Calculated properties

FeB-type TiSi(010) [Pnma] (5.5 Å thick layer) was studied in PBE, where its electronic DOS in a window of about ±0.2 eV centered on the Fermi energy equals 0.608 states/eV per atom.
The (100) surface of SnGeSi [Ima2] (8.2 Å film, hydrogen-capped) was studied in PBE, where its computed E_g^dir equals 0.958 eV.
A Bi_Se center in a sheet of GaSe (1/18 substitution) was studied in PBE, where its cell length a equals 3.821 Å, its thickness between the outermost atoms equals 5.413 Å, its ⟨d⟩ from the doped site to its 3 NNs equals 2.787 Å and its change in the in-plane area per atom equals 0.219 %.
Within PBE+D3, a sheet of Sb4SeS5 [Cm] (2 layers) (remark: doubtful) is found to have an ionisation energy of 5.5 eV.
monoclinic Ba3Cd2As4(010) [C2/m] (4.7 Å thick layer) was studied in PBE, where its ionisation energy equals 2.8 eV.
monoclinic ordered Sn0.0625Si0.4375Ge0.5 [Pm] was studied in PBEsol, where its computed HOMO-LUMO energy gap ΔE_HL equals 0.173 eV.
Within MACE-MPA-0 (machine-learned potential), a Cd_In center in tetragonal ordered Sc0.75In0.25N [P4/mmm] (1/4 substitution) is found to have a substitutional energy of 1.0 eV.
A neutral Hf_Co center (6-fold site) in cubic Hf4Co7Ge6 [Im-3m] (34-atom supercell, referenced to the pure elements) was studied in r²SCAN, where its defect formation energy equals 1.2 eV.
A sheet of PtSTe was studied in PBEsol (remark: doubtful), where its ionisation energy equals 4.6 eV.
An In_Ga center (site 2 of 2) in monoclinic ordered Ga0.4Al0.6As [Cm] (1/6 substitution) was studied in BLYP, where its computed largest E_g near the Fermi energy equals 1.049 eV and its computed HOMO-LUMO energy gap ΔE_HL equals 1.049 eV.
Within PBE, rhombohedral Au5CuSn6 [R-3] is found to have a ΔH_f of -0.2 eV atom⁻¹.
A neutral B_i center in rhombohedral ordered Zr0.5Ti0.5N [R-3m] (28-atom supercell, referenced to the pure elements) was studied in PBEsol, where its defect formation energy equals 3.8 eV.